DFT results

* bare TiN(100) slab, reaction RuO4 → RuO3* + O* at a full inhibitor layer of 2,2,6,6-tetramethyl-3,5-heptanedione (enol) (bound by Hthd → C11H19O2* + ½ H2; 1.7 per nm²), 10 Pa gas pressure, 1.78 nm² cell: transition-state theory on optB88-vdW//r²SCAN+rVV10 (remark: not checked against measurements; from a constrained structure, not a true saddle; its electronic state is in doubt; no saddle was found; with estimated vibrations) log10 of the probability of reaction per gas-surface collision at 250 °C 0.0